TiTa14Ru in Cmmm, no. 65 / r²SCAN / g(E_F): 1.09 per eV per atom
YIn2 in P6/mmm, no. 191 / r²SCAN / electric field gradient V_zz at Y: -5.22 ×10²¹ V/m² / EFG asymmetry (Y): 0.00 / electric field gradient V_zz at In: 4.10 ×10²¹ V/m² / EFG asymmetry (In): 0.00 / absolute value of the nuclear quadrupole coupling constant of indium: 76.5 MHz / In NQR frequency ν_NQR (highest line): 12.7 MHz
Sc6PtCu5 in Cmmm, no. 65 / r²SCAN / (ρλ)_max (worst transport axis): 16.2 ×10⁻¹⁶ Ω m²
Ni3Se4O10Cl2 in C2/m, no. 12 / r²SCAN+U / 3d-projected electron count per Ni site in the occupied bands: 8.2 / centre of gravity of the occupied Ni 3d states with respect to the top of the valence band: -2.82 eV / 4p-projected electron count per Se site in the occupied bands: 2.1 / centre of gravity of the occupied Se 4p states with respect to the top of the valence band: -5.04 eV / 3p-projected electron count per Cl site in the occupied bands: 5.6 / centre of gravity of the occupied Cl 3p states with respect to the top of the valence band: -2.34 eV
La2Pt6ZnP in Pmmn, no. 59 / r²SCAN / absolute value of the nuclear quadrupole coupling constant of zinc: 19.7 MHz / Zn NQR frequency ν_NQR (highest line): 5.90 MHz / electric field gradient V_zz at P: 0.73 ×10²¹ V/m² / EFG asymmetry (P): 0.77
La9ScMg2 in P4/mmm / r²SCAN / elastic stiffness C11: 46.7 GPa / elastic stiffness C12: 18.7 GPa / elastic stiffness C13: 18.0 GPa / elastic stiffness C33: 47.9 GPa / elastic stiffness C44: 22.6 GPa / elastic stiffness C66: 23.6 GPa
C16H15NO in P1, no. 1 / r²SCAN+rVV10 / 2p-projected electron count per N site in the occupied bands: 3.3 / centre of gravity of the occupied N 2p states with respect to the top of the valence band: -4.98 eV
Ce2SbS5Br in P21/c, no. 14 / HSE / computed E_g: 2.67 eV
BiReO4 in Cmcm, no. 63 / r²SCAN / CIELAB lightness L*: 67 / redness (a*): 3 / b* coordinate in CIELAB colour space: 25 / C*_ab: 25
Ca2TeS in R-3m / r²SCAN+rVV10 / density-of-states mass of conduction electrons: 1.0 m_0 / electron effective density of states (Nc) at 300 K: 2.6e+19 cm⁻³ / energy separation to the next conduction band: 2.29 eV / m_h: 0.64 m_0 / DOS effective mass m*_DOS (holes): 1.0 m_0 / 300 K effective density of valence-band states N_V: 2.7e+19 cm⁻³
NaCoPO4 in P21/c / r²SCAN+U / B/G ratio: 2.54 / longitudinal wave speed c_L: 5.01 km s⁻¹ / speed of sound (transverse waves): 2.55 km s⁻¹ / mean acoustic wave velocity: 2.85 km s⁻¹ / Debye temperature θ_D: 354 K / minimum lattice thermal conductivity: 0.98 W/m·K
KVCl2F2 in Cmmm / r²SCAN+U shifted to the HSE06 gap / RI at 589 nm (along a): 1.68 / refractive index along the b axis at 589 nm: 1.61 / refractive index for 589 nm light polarised parallel to the c-axis: 1.78